Computed values

BaPtAs2 (Cmcm, no. 63) by r2SCAN+rVV10 -> total magnetic moment per atom 0.00 μ_B/atom
Li4OI2 (I4/mmm, no. 139) by DFT (PBE) -> total magnetic moment per atom 0.00 μ_B/atom
Cs2TaVBr6 (P-3m1) by r2SCAN+U+rVV10 -> total magnetic moment per atom 0.00 μ_B/atom
SrMgZnN2 (P-3m1, no. 164) by HSEsol -> total magnetic moment per atom 0.00 μ_B/atom
LuYAu2Si2 (P-6m2, no. 187) by DFT (r2SCAN) -> total magnetic moment per atom 0.00 μ_B/atom
CsLi4Cl5 (Pmmn) by DFT (PBE) -> total magnetic moment per atom 0.00 μ_B/atom
bismite (Bi2O3) by DFT (PBE) -> total magnetic moment per atom 0.00 μ_B/atom
Cs2Cd3GeAs4 (C222, no. 21) by r2SCAN+rVV10 -> total magnetic moment per atom 0.00 μ_B/atom
Ni5Zr3Te6 (P31m, no. 157) by r2SCAN+rVV10 -> total magnetic moment per atom 0.00 μ_B/atom
Ba3ThSe7 (Imm2, no. 44) by r2SCAN+rVV10 -> total magnetic moment per atom 0.00 μ_B/atom
LuOF (I41md, no. 109) by DFT (r2SCAN) -> total magnetic moment per atom 0.00 μ_B/atom
NaRh2O3(OH) (P21/m, no. 11) by DFT (r2SCAN) -> total magnetic moment per atom 0.00 μ_B/atom